## bare NiAl (110) substrate, C atom (bonded to 3 H and O; one of 4 alike) of intact adsorbed Ti(OMe)4, coverage 1.08 per nm²
r2SCAN ΔSCF on r2SCAN+rVV10 geometries results
remark: its lab check passed, but had no case like this
core-level C 1s binding energy (from the Fermi level, calibrated to one measured line): 286.40 eV

## Be_Al at the 180° domain wall parallel to (10-10) in hexagonal wurtzite AlN, the zigzag inversion boundary IDB*, charge -1, one defect per 185 Å² of wall
HSE06 on r2SCAN+rVV10 geometries results
remark: not checked against measurements; uncorrected for its images' field, which can attract the wall
binding energy to the wall (positive if they attract): 0.158 eV
size of its energy difference between the two domains: 0.000 eV

## B + Cu system (two neutral atoms in free space), lowest electronic state found, classical scattering by the repulsive part of the potential, by centre-of-mass energy
scalar-relativistic MP2 results
remark: not checked against measurements
momentum-transfer cross section (at 100 eV): 1.80 Å²
momentum-transfer cross section (at 300 eV): 1.02 Å²
momentum-transfer cross section (at 1000 eV): 0.457 Å²
momentum-transfer cross section (at 3000 eV): 0.184 Å²

## Ir (#225), randomly distributed O interstitials, 2.9 per 100 lattice sites
DFT-PBEsol results
density of states at the Fermi level: 0.90 states/(eV atom)

## Si(001)-(2×1) surface covered with adsorbed hydrogen, band of the Si-H stretch of SiH2 bonded to two Si (the lower in wavenumber of 2 such; one mode per cell) at the reacting site before the step H* + H* → H2(g) (with both atoms from the first of two neighbouring top atoms that aren't dimerised (SiH-H and GeH-H); each site atom also has an outer H), 2.4 nm² cell
rev-vdW-DF2 results
harmonic wavenumber: 2091 cm-1

## the reaction cyclo[CCHCHCHCHCH]* → cyclo[CCCHCHCHCH]* + H* on Si-terminated tetragonal WSi2(112)
r2SCAN+rVV10//rev-vdW-DF2 results
remark: not checked against measurements
reaction energy (each species adsorbed separately): 0.09 eV

## aqueous cleavage of the Si-N bond of Si(NHSiH3)3-NH2 (a cluster model of silicon nitride) by NH2OH (by its O), 3 further explicit waters, etchant at 1 mol/L, associative path
ωB97M-V/SMD//B3LYP-D4 results
remark: this method missed its lab check
electronic energy of the reactant complex relative to the separated reactants: -44.5 kJ/mol
electronic energy of the first transition state relative to the separated reactants (Si-O forms): 6.7 kJ/mol
electronic energy of the intermediate relative to the separated reactants (adduct): -70.1 kJ/mol
electronic energy of the second transition state relative to the separated reactants (Si-N breaks): -45.7 kJ/mol
electronic energy of the product complex relative to the separated reactants: -72.3 kJ/mol

## 4H-SiC (P63mc), Ti on Si's site next to a vacancy of C, 4H polytype, charge +1, spin 1/2, on the hexagonal site of C and the quasi-cubic site of Si, about Cs symmetry, nucleus: Si with 4 C at 1.89 to 1.91 Å, 3.37 Å from the atom with the most spin
hybrid DFT (HSE06) results
remark: the isotropic part lacks core polarization
principal ²⁹Si hyperfine value (smallest in size): -13.0 MHz
principal ²⁹Si hyperfine value (middle in size): -13.0 MHz
principal ²⁹Si hyperfine value (largest in size): -15.3 MHz

## clean strained-Si (001) surface (2×1, −1.5% in-plane strain), neutral Ge atom on Si's site, 2.29 nm² cell
rev-vdW-DF2//r2SCAN+rVV10 results
remark: r2SCAN+rVV10 missed its lab check
segregation energy from the ninth atomic layer to the top atomic layer (negative if favourable): -0.43 eV
segregation energy from the ninth atomic layer to the second atomic layer (negative if favourable): -0.05 eV
segregation energy from the ninth atomic layer to the third atomic layer (between the dimer rows) (negative if favourable): -0.05 eV
segregation energy from the ninth atomic layer to the third atomic layer (under a dimer row) (negative if favourable): 0.01 eV
segregation energy from the ninth atomic layer to the fourth atomic layer (between the dimer rows) (negative if favourable): -0.05 eV
segregation energy from the ninth atomic layer to the fourth atomic layer (under a dimer row) (negative if favourable): 0.02 eV

## Ag (Fm-3m), free-standing 1.31 nm diameter [100] nanowire, 32 atoms per repeat, 300 K, current along the wire
PBEsol + non-self-consistent spin-orbit coupling on rescaled r2SCAN geometries results
remark: not checked against measurements
ballistic conductance (Fermi level shifted by -0.2 eV): 10.6 G₀
ballistic conductance (Fermi level shifted by -0.1 eV): 11.0 G₀
ballistic conductance (Fermi level shifted by +0.1 eV): 13.8 G₀
ballistic conductance (Fermi level shifted by +0.2 eV): 12.8 G₀

## surface reaction H2O_ads → OH_ads + H_ads on Mo(110) with 8.0 × 10¹⁴ cm⁻² of preadsorbed O, 1.12 nm² cell
r2SCAN+rVV10//rev-vdW-DF2 results
remark: the same calculation in rev-vdW-DF2 missed its lab check on clean surfaces' barriers; the barrier may be too high, as the path starts above the reactants' lowest state; any barrier to entering the layer is left out
energy of the transition state relative to the gas-phase reactant: -0.13 eV

## H2O adsorbate on Pt(111)
rev-vdW-DF2 results
remark: this method missed its lab check on binding energies
harmonic free energy of adsorption at 10 Pa (200 °C): 0.63 eV
harmonic free energy of adsorption at 10 Pa (300 °C): 0.83 eV
harmonic free energy of adsorption at 10 Pa (400 °C): 1.02 eV

## perovskite CaTiO3 with 1 Y for Ti and 1 Nb for Ti in 8 formula units, lowest arrangement found, stress-free, space group P1, pseudocubic axes a ≤ b ≤ c
PBEsol on r2SCAN+rVV10 geometries results
remark: not checked against measurements
mean Born effective charge of O along a: -2.92 e
mean Born effective charge of O along b: -2.90 e
mean Born effective charge of O along c: -2.80 e

## amorphous In-Zn oxide (In:Zn = 1:5), O atom (bonded to 4 Zn; 3.21 Å from the defect) (the higher in coupling of 2 such) at an O vacancy (charge 0; the missing O was bonded to 4 Zn; nearest metals Zn at 1.7 Å, Zn at 1.9 Å, Zn at 2.1 Å, Zn at 2.8 Å and Zn at 2.9 Å)
HSE06 on r2SCAN geometries results
remark: such values missed their lab check; a learned potential made the glass; it may ionize in a larger cell
quadrupole coupling C_Q of ¹⁷O: 1.65 MHz

## bare W(110) slab, MoCl5 adsorbed on a full inhibitor layer of acetylacetone (enol) (bound by Hacac → C5H7O2* + ½ H2; 2.7 per nm²), less one molecule per cell,, 1.48 nm² cell, gas at 10 Pa
transition-state theory on r2SCAN+rVV10 results
remark: not checked against measurements; with estimated vibrations
log10 of the equilibrium fractional coverage by the intact molecule, ignoring reactions (400 °C): 0.0

## an extra Mg atom in amorphous SiO2 of low density, Fermi level at mid-gap
r2SCAN+rVV10 on r2SCAN geometries results
remark: not checked against measurements; the glass is a bond-switching model
most stable charge state: 2 e

## gaseous CFI3, name: fluorotriiodomethane
ωB97M-V//ωB97X-D3(BJ) results
change in the cation's energy on relaxing from the neutral's geometry (the cation is rearranged): -0.23 eV
change in the anion's energy on relaxing from the neutral's geometry: -0.68 eV

## SiH2_ads → SiH_ads + H_ads step on the Ru/Si-terminated surface of CsCl-type RuSi(110)
harmonic transition-state theory on optB88-vdW//rev-vdW-DF2 results
remark: the same calculation in rev-vdW-DF2 missed its lab check on barriers
log10 of the forward rate constant in s⁻¹ (200 °C): 8.2
log10 of the forward rate constant in s⁻¹ (300 °C): 9.1
log10 of the forward rate constant in s⁻¹ (400 °C): 9.7
log10 of the backward rate constant in s⁻¹ (300 °C, per site at unit coverages): 10.3

## gas-phase dissociative ionization e⁻ + Mg(tBu)Cl → Mg(tBu)⁺ + Cl + 2 e⁻
r2SCAN-D4//ωB97X-D3(BJ) results
remark: not checked against measurements
thermochemical threshold energy at 0 K: 11.01 eV

## AlN(0001) surface terminated by NH2 on three quarters of the top Al and by NH3 on the remaining quarter, reaction N-H* + Mo(cht)(CO)3 → N-Mo(CO)3(cht·H)* (Mo(cht)(CO)3 = tricarbonyl(cycloheptatriene)molybdenum), 1.00 nm² cell, gas at 10 Pa
transition-state theory on HSE06-D3(BJ)//r2SCAN+rVV10 results
remark: r2SCAN+rVV10 missed its lab check on sticking probabilities; the polar slab has an unscreened field; with estimated vibrations
log10 of the rate constant of the reaction from the adsorbed state in s⁻¹ (250 °C): -14.7

## elementary step Al(CH3CH(CH2)CH3)(ads) → Al(ads) + CH3CH(CH2)CH3(ads) on the mixed Al/Rh-terminated RhAl(110) surface
harmonic transition-state theory on RPBE//rev-vdW-DF2 results
log10 of the forward rate constant in s⁻¹ (200 °C): -7.1
log10 of the forward rate constant in s⁻¹ (300 °C): -3.8
log10 of the forward rate constant in s⁻¹ (400 °C): -1.4
log10 of the backward rate constant in s⁻¹ (300 °C, per site at unit coverages): 7.7

## amorphous In-Ga-Zn oxide (In:Ga:Zn = 1:3:6), O atom (bonded to 1 Ga and 2 Zn; 2.95 Å from the defect) at interstitial H (charge -1; as H on metal; nearest metals Zn at 1.6 Å, Zn at 1.6 Å, In at 2.7 Å, Zn at 3.1 Å and Zn at 3.2 Å)
LAK on r2SCAN geometries results
remark: such values missed their lab check; a learned potential made the glass; usually not the lowest form at this charge; includes a lasting rearrangement of the glass
quadrupole coupling C_Q of ¹⁷O: 4.87 MHz

## H2 on the clean bixbyite Y2O3(111) surface, coverage 0.52 per nm², intact
r2SCAN+rVV10 results
deformation energy of the surface: 0.00 eV
deformation energy of the adsorbate: 0.00 eV
interaction energy of the deformed adsorbate and surface: -0.17 eV
nonlocal dispersion term of the adsorption energy: -0.05 eV
zero-point energy change on adsorption: 0.09 eV
highest harmonic wavenumber of the adsorbate: 4210 cm-1

## gas-phase dissociative ionization e⁻ + CuH(vtms) → CuH + SiMe3(vinyl)⁺ + 2 e⁻, vtms: vinyltrimethylsilane
B2GP-PLYP-D3(BJ)//ωB97X-D3(BJ) results
remark: not checked against measurements
thermochemical threshold energy at 0 K: 10.52 eV

## gas-phase dissociation Nb(O)Me3⁻ → NbMe3 + O⁻
ωB97M-V//ωB97X-D3(BJ) results
remark: not checked against measurements; unsure, as CCSD(T) disagrees
dissociation energy at 0 K: 7.21 eV

## Cl-terminated m-HfO2(-111) (9.2 Cl nm⁻²), ligand transfer Cl* + CH3COOH → CH3COO* + HCl, which hands CH3COO to a top Hf atom (originally bonded to 4 O and 3 Cl), 1.31 nm² cell
HSE06-D3(BJ)//r2SCAN+rVV10 results
remark: not checked against measurements; includes the strain of a crowded layer
adsorption energy before reaction (negative if bound): -0.64 eV
reaction energy (from the separated reactants to the separated products, in the surface's lowest form found): -0.56 eV

## ionizing electron–GeF2(OH) collision in the gas phase that yields the GeF2 cation, a neutral OH fragment and 2 free electrons
CCSD(T)//ωB97X-D3(BJ) results
remark: not checked against measurements
thermochemical threshold energy at 0 K: 13.53 eV

## amorphous In-Ga-Zn oxide (In:Ga:Zn = 4:1:1), In atom (bonded to 5 O at 2.04 to 2.30 Å), defect-free, quenched sample 2
DFT (r2SCAN) results
remark: such values missed their lab check, which had only other elements; a learned potential made the glass
quadrupole coupling C_Q of ¹¹⁵In: 339 MHz
field-gradient asymmetry η: 0.44

## amorphous AlOF model, reaction Al(CO)2* + 3 F* → Al vacancy + AlF3(CO)2(g) at a top Al atom (originally bonded to 4 F and 2 O), in a rebuilt form of the surface, 1.39 nm² cell
HSE06-D3(BJ)//r2SCAN+rVV10 results
remark: not checked against measurements; a state may be metastable; one site of one small amorphous model
desorption energy of the etch product: 3.15 eV

## intermediate of the gas-phase oxidative addition Ru(acac)2(CO) + SiH4 → RuH(SiH3)(acac)2(CO), singlet, with both the old and the new bonds; acac: acetylacetonate
ωB97X-D3(BJ) results
entropy at 298 K and 1 bar relative to the separated reactants: -144.5 J/(mol K)
total Hirshfeld charge on the first reactant's atoms: 0.01 e

## InGaZnO4 (amorphous, low density, 5.24 g/cm³), O atom (of a hydroxyl; neighbours Ga at 1.89 Å (which has 4 O), Zn at 2.02 Å (4 O); H at 0.973 Å; 0.97 Å from the defect) at interstitial H (charge +1; as a hydroxyl; nearest metals Ga at 2.4 Å, Zn at 2.5 Å, Ga at 2.7 Å, Ga at 3.4 Å and Zn at 3.5 Å), 1 eV broadening, energy scale calibrated to ZnO's measured peak
r2SCAN with half a core hole results
remark: not checked against measurements; a learned potential made the glass
peak cross-section of the O K-edge absorption (1st of 2 peaks): 1.58 Mb
peak cross-section of the O K-edge absorption (2nd of 2 peaks): 0.56 Mb

## amorphous Ta2O5 with 4.7 OH/nm², 3-hexyne adsorbed, 1.27 nm² cell
transition-state theory on rev-vdW-DF2//r2SCAN+rVV10 results
remark: not checked against measurements; one patch of a glass that a learned potential made; the slab has a lower form
Arrhenius activation energy of molecular desorption (250 °C): 0.77 eV
log10 of the rate constant of molecular desorption in s⁻¹ (150 °C): 7.9
log10 of the rate constant of molecular desorption in s⁻¹ (250 °C): 9.7
log10 of the rate constant of molecular desorption in s⁻¹ (350 °C): 10.9
log10 of the rate constant of molecular desorption in s⁻¹ (450 °C): 11.7